{"formula": "TaNbO2Br4I2", "sg": "Cm", "xc": "HSE06+D3(BJ)", "remark": "doubtful: the cell and its end members may not have kept one structure", "energy of mixing from NbOBr2I and TaOBr2I in the C2/m structure [meV/atom]": -0.051}